Calculated properties

| compound | space group | case | functional | remark | result |
|---|---|---|---|---|---|
| BaCu₂Si | Pmmn | neutral copper self-interstitial (Cuᵢ), 32-atom cell | HSE06 | - | mean density of states in a window of roughly ±0.4 eV centred on EF 0.296 states/eV per atom |
| Pt₄Pd₅Ge₄ | P1̄ | neutral platinum vacancy defect (VPt), 26-atom cell | r²SCAN | - | mean density of states in a window of roughly ±0.4 eV centred on EF 0.332 states/eV per atom |
| Ca₂Pd₃GaGe₄ | P4̄m2 | lithium-for-gallium substitution (LiGa), 1 in 4 | PBEsol | - | mean density of states in a window of roughly ±0.4 eV centred on EF 0.411 states/eV per atom |
| PtAg₃ | P6̄m2 | - | HSE06 | - | mean density of states in a window of roughly ±0.4 eV centred on EF 0.273 states/eV per atom |
| KHfTe₂ | R3m | - | LDA | - | mean density of states in a window of roughly ±0.4 eV centred on EF 0.493 states/eV per atom |
| Ag₄Cu₃Pd₃ | Cmmm | - | OFR2 | - | mean density of states in a window of roughly ±0.4 eV centred on EF 0.343 states/eV per atom |
| TaMo₄N₅ | Amm2 | neutral nitrogen self-interstitial (Nᵢ), 50-atom cell | HSE06 | - | mean density of states in a window of roughly ±0.4 eV centred on EF 0.386 states/eV per atom |
| Y₄Ir₄Ga | C2/m | neutral yttrium vacancy defect (VY) (7-fold site), 27-atom cell | HSE06 | - | mean density of states in a window of roughly ±0.4 eV centred on EF 0.382 states/eV per atom |
| Zr₅Sn₃P | P6₃/mcm | cadmium-for-tin substitution (CdSn), 1 in 12 | LDA | - | mean density of states in a window of roughly ±0.4 eV centred on EF 0.595 states/eV per atom |
| La₂Ir₅B₄ | Fmmm | cobalt-for-iridium substitution (CoIr) (site 2 of 3), 1 in 15 | OFR2 | - | mean density of states in a window of roughly ±0.4 eV centred on EF 0.306 states/eV per atom |
| MnFe₂Co₂ | P3m1 | chromium-for-manganese substitution (CrMn) (next to 6 Co and 6 Mn), 25% Cr | PBEsol | - | mean density of states in a window of roughly ±0.4 eV centred on EF 1.382 states/eV per atom; spin polarisation in the vicinity of the Fermi level 2.73 %; total spin moment per cell 5.081 μ_B; largest local spin magnetic moment μ_spin 1.332 μ_B |
| Ti₄GaGe₇ | C2 | neutral germanium vacancy defect (VGe) (site 2 of 5), 48-atom cell | PBEsol | - | mean density of states in a window of roughly ±0.4 eV centred on EF 0.391 states/eV per atom |
| Co₂Pd₃Ni | Cm | zinc-for-nickel substitution (ZnNi), 1 in 6 | PBEsol | - | mean density of states in a window of roughly ±0.4 eV centred on EF 1.160 states/eV per atom; spin polarisation in the vicinity of the Fermi level -63.82 %; total spin moment per cell 30.51 μ_B; largest local spin magnetic moment μ_spin 1.948 μ_B |
| Nb₄Te₃SeS₄ | Pm | - | SCAN+rVV10 | - | mean density of states in a window of roughly ±0.4 eV centred on EF 0.741 states/eV per atom |
| Fe₄CoGa₂ | R3̄m | - | HSE06 | - | mean density of states in a window of roughly ±0.4 eV centred on EF 0.348 states/eV per atom; spin polarisation in the vicinity of the Fermi level -44.59 %; largest local spin magnetic moment μ_spin 2.984 μ_B |
| AgZn₅ | P6̄2m | neutral zinc vacancy defect (VZn) (next to 2 Ag and 10 Zn), 36-atom cell | HSE06 | - | mean density of states in a window of roughly ±0.4 eV centred on EF 0.171 states/eV per atom |
| HfZr₄BN₄ | Cm | - | PBEsol | - | mean density of states in a window of roughly ±0.4 eV centred on EF 0.273 states/eV per atom; energy relative to the composition-weighted average of Hf₅BN₄ and Zr₅BN₄ in their I4/m forms 0.372 meV per atom |
| MgSc2Ge2 | P4/mbm | neutral Mg vacancy, 30-atom cell | HSE06 | - | mean density of states in a window of roughly ±0.4 eV centred on EF 0.331 states/eV per atom |
| AgZn2 | P63/mmc | - | vdW-DF2 | doubtful | mean density of states in a window of roughly ±0.4 eV centred on EF 0.256 states/eV per atom |
| Y4Pd2Ag | R-3m | Cd substituting for Pd, 1 in 8 | HSE06 | - | mean density of states in a window of roughly ±0.4 eV centred on EF 0.630 states/eV per atom |
| TiCu₃Zn₄ | P4/mmm | gold-for-copper substitution (AuCu) (site 2 of 3), 1 in 12 | BEEF-vdW | - | mean density of states in a window of roughly ±0.4 eV centred on EF 0.501 states/eV per atom |
| CoPd₂Al₃ | P4/mmm | - | r²SCAN+rVV10 | - | mean density of states in a window of roughly ±0.4 eV centred on EF 0.366 states/eV per atom; spin polarisation in the vicinity of the Fermi level -0.64 %; largest local spin magnetic moment μ_spin 0.778 μ_B |
| Pt₂Cu₃ | P4/mmm | iron-for-copper substitution (FeCu) (site 2 of 4), 16.7% Fe | r²SCAN | - | mean density of states in a window of roughly ±0.4 eV centred on EF 0.514 states/eV per atom; spin polarisation in the vicinity of the Fermi level -17.03 %; total spin moment per cell 3.934 μ_B; largest local spin magnetic moment μ_spin 3.369 μ_B |
| La2Au3Al4Ge | P-4m2 | neutral La interstitial, 30-atom cell | r²SCAN | - | mean density of states in a window of roughly ±0.4 eV centred on EF 0.328 states/eV per atom |
| Zr₄NbC₅ | I4/mmm | tungsten-for-zirconium substitution (WZr) (site 2 of 2), 25% W | optB86b-vdW | - | mean density of states in a window of roughly ±0.4 eV centred on EF 0.331 states/eV per atom |
| TaFe₂Ni₉ | P4/mmm | neutral nickel vacancy defect (VNi) (site 1 of 4), 48-atom cell | r²SCAN+rVV10 | - | mean density of states in a window of roughly ±0.4 eV centred on EF 0.573 states/eV per atom; spin polarisation in the vicinity of the Fermi level -48.51 %; total spin moment per cell 41.14 μ_B; largest local spin magnetic moment μ_spin 3.296 μ_B |
| Sr₃Ni₄Ge₄ | I4̄3m | neutral strontium vacancy defect (VSr), 33-atom cell | HSE06 | - | mean density of states in a window of roughly ±0.4 eV centred on EF 0.468 states/eV per atom |
| MoPd₂ | I4/mmm | copper-for-palladium substitution (CuPd), 1 in 18 | HSE06 | - | mean density of states in a window of roughly ±0.4 eV centred on EF 0.557 states/eV per atom |
| L12 TiPt₃ | Pm3̄m | hafnium-for-platinum substitution (HfPt), 1 in 24 | r²SCAN | doubtful | mean density of states in a window of roughly ±0.4 eV centred on EF 0.615 states/eV per atom |
| V₃B₂ | P4/mbm | - | HSE06 | - | mean density of states in a window of roughly ±0.4 eV centred on EF 0.253 states/eV per atom |
| V₄C₂Si | Cmcm | neutral carbon vacancy defect (Va_C), 42-atom cell | r²SCAN | - | mean density of states in a window of roughly ±0.4 eV centred on EF 0.584 states/eV per atom |
| Sc₃Co₂In₄ | P6̄ | rhodium-for-cobalt substitution (RhCo) (6-fold site), 1 in 6 | HSE06 | - | mean density of states in a window of roughly ±0.4 eV centred on EF 0.328 states/eV per atom; spin polarisation in the vicinity of the Fermi level 0.94 %; total spin moment per cell 1.319 μ_B; largest local spin magnetic moment μ_spin 1.368 μ_B |